* Sc2HfGaC (P4/mmm, #123): LDA heat of formation -0.68 eV atom⁻¹
* Ti2TaSb (P4/mmm, #123), constrained to the Ti2TaBi lattice: TPSS density of states N(E) averaged over approximately EF ± 0.2 eV 0.760 states/eV per atom, mean carrier speed at the Fermi energy 3.232 10⁵ m/s
* Ca3MnCuO5 (Imm2, #44): HSE heat of formation -2.25 eV atom⁻¹
* Ca6HfO8 (Fm-3m): LDA (remark: doubtful: it includes the strain energy of another functional's geometry) heat of formation -3.43 eV atom⁻¹
* Li2TiI6 (R-3, #148), constrained to the Li2HfI6 lattice: PBEsol+DMFT maximum dynamically screened moment of a d shell in the paramagnetic state 0.023 μ_B, largest instantaneous d-shell magnetic moment 1.367 μ_B
* NiRh2 (Immm), on the lattice of IrRh2: MS2 density of states N(E) averaged over approximately EF ± 0.2 eV 1.327 states/eV per atom, mean carrier speed at the Fermi energy 2.610 10⁵ m/s, DOS spin polarization near EF 6.44 %, largest on-site spin moment 1.002 μ_B
* ScAgCuIn (F-43m, #216), under biaxial strain of -1% in the (001) plane: GGA-PBEsol theoretical energy band gap 0.00 eV
* Sr3CaS2O2 (P4/mmm, #123): MACE-MPA-0 (machine-learned potential) Hill-averaged shear modulus GH 40.93 GPa, Hill-averaged Young's modulus 99.76 GPa, highest Γ-point phonon frequency of the simulation cell 304.3 cm-1, νH 0.219, longitudinal acoustic velocity (polycrystalline average) 5.533 km/s, polycrystalline shear wave velocity 3.321 km/s
* Sc4O4I3Br (Cm, #8): MACE-MPA-0+D3(BJ) (machine-learned potential) heat of formation -2.90 eV atom⁻¹
* Cu2Al (P21/m, #11): GGA-PBEsol lowest optical-branch frequency at the BZ center (negative for an imaginary mode) 71.04 cm-1
* Ti3Al5 (Fmm2, #42): MACE-MPA-0 (machine-learned potential) heat of formation -0.24 eV atom⁻¹
* NaAcSbH (P-6m2, #187), +2% strain applied along the [0001] axis: SevenNet-l3i5+D3(BJ) (machine-learned potential) mean atomic volume 22.7 Å³/atom
* Sn7C (Pm, #6): r²SCAN mean atomic volume 29.6 Å³/atom
* B-type Sc2O3 (C2/m): HSE lattice parameter a 13.23 Å, unit-cell parameter b 3.189 Å, unit-cell edge length c 7.982 Å, theoretical density 4.151 g/cm^3, average nearest-neighbor distance 2.068 Å, lattice angle β of the conventional cell 100.6 ° [lab value: density = 4.163 g/cm³ (monoclinic)]
* Al4SiC4 (P63mc), +0.75% uniaxial strain along [11-20]: r2SCAN+D3(BJ)-ATM lowest optical-branch frequency at the BZ center (negative for an imaginary mode) 84.86 cm-1, average electronic part of the relative permittivity 7.119, zero-frequency electronic refractive index (directional average) 2.668
* V4FeW3 (Im-3m, #229), sheared by +5.4% between the [110] and [001] axes: PET-OMAD-S (machine-learned potential) total energy per atom referenced to zero strain 9.267 meV per atom, shear stress σs 4.122 GPa